Calculated properties

Q: What does PBEsol ΔSCF on r²SCAN geometries give for a platinum dopant on a zirconium site in m-ZrO2 (charge 0, atom: Pt with 6 O at 1.98 to 2.14 Å, part of the defect) (remark: such values missed their lab check, which had only other elements)?
A: The Pt 4f core-level binding energy shift relative to substitutional Pt on the Zr site in charge state -2 is 2.66 eV.

Task: estimate the PBEsol ΔSCF on r²SCAN geometries result for a Pt atom (bonded to 9 Pt at 2.69 to 3.02 Å and 2 Hf at 3.13 to 3.29 Å; 0.3 Å outside the electrode's outer plane) in a stack of monoclinic HfO2(010) between Pt(111) electrodes (remark: atoms' shifts narrowly missed their lab check; one small model of the interface).
Answer: Pt 4f chemical shift from the mean binding energy in the electrode interior -0.19 eV, Pt 4f BE shift due to initial-state effects, relative to the average BE inside the electrode -0.53 eV and total minus initial-state Pt 4f core-level shift, both referenced to the mean line inside the electrode 0.34 eV

Q: What does r²SCAN ΔSCF give for a Pt atom (bonded to 1 Si at 2.29 Å and 9 Pt at 2.69 to 3.01 Å; 0.3 Å outside the electrode's outer plane) in a stack of amorphous SiO2 MIM capacitor with Pt(111) electrodes (remark: atoms' shifts narrowly missed their lab check; one small model of the interface; the stack has a lower, rebuilt form)?
A: The Pt 4f chemical shift from the mean binding energy in the electrode interior is 0.27 eV.